DFT results

## α-PbO2-type germanium dioxide, (100) slab, 4.3-Å-thick slab
HSE06@PBE results
theoretical energy gap: 3.96 eV
measured: bulk GeO2 (rutile, P42/mnm): band gap 4.68 eV

## VSn₄S₁₀ (C2/m, No. 12), ultrathin sheet, thickness of 2 layers
PBE+D3(BJ) results
remark: doubtful: the cells may differ in a second way, such as a distortion that only some of them made, so their differences needn't come from the stated change
average nearest-neighbor distance ⟨dNN⟩: 2.501 Å
vertical height h between the lowest and highest atoms: 8.906 Å
average layer spacing d_avg: 5.701 Å

## YSc₂N₃ (P3̄m1, No. 164)
DFT-PBEsol results
cell parameter a: 3.253 Å
unit cell dimension c: 7.967 Å

## SnPb₂SiCGe₃ (Amm2, No. 38), (010) slab, 20.7-Å-thick slab
DFT-PBEsol results
average nearest-neighbor distance ⟨dNN⟩: 2.353 Å
film thickness (nucleus to nucleus): 21.47 Å
separation of the closest pair of atoms: 2.251 Å

## BiSc₃Se₂S₄, ultrathin sheet
PBEsol0 results
remark: doubtful
ionization potential: 7.63 eV

## HfZr5N6 (C2/m), neutral Zr vacancy (site 2 of 3), 24-atom cell
r2SCAN+D3(BJ) results
electronic DOS in a window of about ±0.4 eV centered on the Fermi energy: 0.246 states/eV per atom

## CuInO₂ (copper indium oxide) (P3m1, No. 156), (112̄0) slab, 5.2-Å-thick slab
DFT-PBE results
average nearest-neighbor distance ⟨dNN⟩: 1.991 Å
film thickness (nucleus to nucleus): 3.703 Å
separation of the closest pair of atoms: 1.894 Å

## HfTiO₄ (hafnium titanate) (I4̄m2, No. 119), (100) slab, 7.8-Å-thick slab
DFT-HSE06 results
theoretical direct gap Eg,dir: 4.954 eV

## 2H-WTe2 (P63/mmc), sheet, 1 layer
DFT-r2SCAN results
ionization potential: 4.81 eV

## rock-salt VC (Fm-3m), (001) surface, 8.2 Å film
DFT-PBEsol results
electronic DOS in a window of about ±0.2 eV centered on the Fermi energy: 0.599 states/eV per atom

## Sc₃BiO₆ (R3, No. 146), point defect Sc_Bi⁰, periodic cell with 40 atoms
DFT-PBEsol results
theoretical max. energy gap near EF: 3.224 eV
theoretical occupied-unoccupied gap: 3.224 eV

## Ta₂NbC₃ (P3̄m1, No. 164), point defect Sn_Nb, 1-in-4 replacement
DFT-PBEsol results
electronic DOS in a window of about ±0.4 eV centered on the Fermi energy: 0.335 states/eV per atom